DFT results

Li2PbGeSe4 in I-42m was studied in rev-vdW-DF2, where its formation energy equals -0.75 eV per atom.
Within WC, PdV₂ in No. 69 (remark: doubtful: it includes the strain energy of another functional's geometry) is found to have a formation energy of -0.16 eV per atom.